DFT results

formula; space group; functional; net magnetization [Bohr magnetons per atom]
Bi4Si3O12; I-43d, No. 220; r2SCAN; 0.00
Hf2MoPd; Fm-3m; r²SCAN+rVV10; 0.00
Th2Rh; I4/mcm, No. 140; r2SCAN; 0.00
KLiSiF6; P63mc, No. 186; r2SCAN; 0.00